Computed values

## HfS2 (P-3m1) with P on 2.08% of the S sites (6.2×10²⁰ cm⁻³), non-SOC calculation, bulk layered phase, ordered array of charge-neutral dopants, undoped lattice constants from r2SCAN+rVV10
LAK on r2SCAN+rVV10 geometries results
remark: not checked against measurements; the valence band edge is ill-defined
calculated mean energy of the minority-spin P p level in the gap (above the valence band edge): 0.66 eV
calculated bottom of the minority-spin P p level in the gap (above the valence band edge): 0.60 eV
calculated top of the minority-spin P p level in the gap (above the valence band edge): 0.70 eV
filling of the minority-spin P p level in the gap: 0.0 %
share on P of the minority-spin P p level in the gap: 35 %